a mean-field microkinetic model on RPBE//rev-vdW-DF2 (worse than guessing on published processes) gives thermal ALD of TiSi2 on Si-terminated C49-TiSi2(021) (axes a < c < b) from TiBr4, then SiH4, then H2 (doses: 10 Pa for 2 s then 100 Pa for 10 s then 100 Pa for 10 s, with 5 s purges) (remark: this model missed its lab check; some by-products' volatility is assumed; no growth of TiSi2; that may be false, as this functional puts deposition too far uphill; not yet steady) a net Si loading per cycle at T = 300 °C of 0.017 atoms/nm², a net Ti loading per cycle at T = 300 °C of 0.00 atoms/nm², a net Si loading per cycle at T = 400 °C of 0.00 atoms/nm² and a net Ti loading per cycle at T = 400 °C of 0.00 atoms/nm².